Computed values

When ZrNb2AlC2 (P63/mmc) is calculated with DFT-r2SCAN, the bulk modulus B0 is 194 GPa.
We ran r2SCAN+rVV10 on a film of cubic CdF2 (111) on cubic AlP (111)A, fit 2 and found that its work per unit area to separate the interface into two free surfaces is 2.33 J/m^2, its shortest interatomic distance across the interface is 1.78 Å and its interface dipole is -1.47 eV.
When a film of cubic TaN (100) on tetragonal HfSiO4 (110) is calculated with r2SCAN+rVV10, the shortest interatomic distance across the interface is 2.12 Å and the interface dipole is -0.471 eV.
When a film of cubic RbF (100) on monoclinic As2Te3 (001), fit 2 is calculated with r2SCAN+rVV10, the work per unit area to separate the interface into two free surfaces is 0.197 J/m^2, the shortest interatomic distance across the interface is 3.03 Å and the interface dipole is -0.353 eV.
We ran DFT-r2SCAN on a film of Al0.5Sr0.5O0.76N0.33 on GaN (remark: a learned potential made the glass) and found that its mass density of the insulator is 3.75 g cm⁻³ and its electronic dielectric constant of the gate insulator is 3.38.
We ran r2SCAN+rVV10 with HSE06 band edges on Pnma TiSi(001) on F-43m ZnTe(110) (remark: this method failed a lab check: a barrier's change between two metals on one substrate) and found that its Schottky barrier Φn is 1.04 eV and its Schottky barrier Φp is 0.989 eV.
When cubic NaCl (100) on a cubic Cu3TaSe4 (100) substrate is calculated with r2SCAN+rVV10 with HSE06 band edges, the valence-band offset (NaCl minus Cu3TaSe4) is -2.77 eV and the conduction-band offset (NaCl minus Cu3TaSe4) is 1.52 eV.
We ran DFT-r2SCAN on tetragonal In2TeO6 (P42/mnm, tetragonal) and found that its density ρ is 6.77 g cm⁻³, its formation energy ΔEcp relative to the most competing phases is 24 meV/atom and its cohesive energy Ec is 4.24 eV per atom.
When hexagonal MoTe2 (0001) on a monoclinic ZnV2O6 (201) substrate is calculated with r2SCAN+rVV10 with HSE06 band edges, the valence-band offset (MoTe2 minus ZnV2O6) is 2.87 eV and the conduction-band offset (MoTe2 minus ZnV2O6) is 0.492 eV.
When hexagonal Ni3Ta2Ge (P63/mmc, hexagonal) is calculated with DFT-r2SCAN, the average volume per atom is 13 Å^3/atom.
We ran r2SCAN+rVV10 on P42/mnm CrO2(100) on Fm-3m Ni(110) and found that its work per unit area to separate the interface into two free surfaces is 2.67 J/m^2, its shortest interatomic distance across the interface is 1.90 Å and its contact potential is 2.03 eV.
We ran r2SCAN+rVV10 on a film of tetragonal Nb4O5 (100) on cubic NaCl (100), fit 2 (remark: this method failed a lab check: work of separation) and found that its work per unit area to separate the interface into two free surfaces is 0.604 J/m^2.
When cubic MgS (100) on a monoclinic LuNbO4 (110) substrate is calculated with r2SCAN+rVV10 with HSE06 band edges, the valence-band offset (MgS minus LuNbO4) is 1.27 eV and the conduction-band offset (MgS minus LuNbO4) is -0.103 eV.
We ran r2SCAN+rVV10 on a film of trigonal BaMg2Bi2 (10-11) on tetragonal CuBS2 (110) and found that its work per unit area to separate the interface into two free surfaces is 0.454 J/m^2, its shortest interatomic distance across the interface is 2.56 Å and its interface dipole is -0.354 eV.
We ran r2SCAN+rVV10 with HSE06 band edges on cubic HfPdSn (110) on a cubic AlAs (110) substrate and found that its valence-band offset (HfPdSn minus AlAs) is 0.791 eV and its conduction-band offset (HfPdSn minus AlAs) is -0.608 eV.
When a film of cubic NaI (110) on cubic IrP3 (110) is calculated with r2SCAN+rVV10, the work per unit area to separate the interface into two free surfaces is 0.779 J/m^2, the shortest interatomic distance across the interface is 2.64 Å and the interface dipole is -0.714 eV.